La4 Mg1 O1 S6 [P6_3mc], +1% [0001] uniaxial strain by PBE (remark: doubtful) → effective mass of electrons 2.74 m₀